Task: estimate the rev-vdW-DF2 result for Zn<sub>2</sub>In<sub>4</sub>Se<sub>5</sub>S<sub>3</sub> [Pm, #6].
Answer: alloy formation enthalpy from the R3m parent compounds ZnIn<sub>2</sub>S<sub>4</sub> and ZnIn<sub>2</sub>Se<sub>4</sub> 2.220 meV per atom

Q: What does HSE06+D3(BJ) give for Zn<sub>2</sub>In<sub>4</sub>SeS<sub>7</sub> [Pm, #6] (remark: doubtful: it includes the strain energy of another functional's geometry)?
A: The alloy formation enthalpy from the R3m parent compounds ZnIn<sub>2</sub>S<sub>4</sub> and ZnIn<sub>2</sub>Se<sub>4</sub> is -1.181 meV per atom.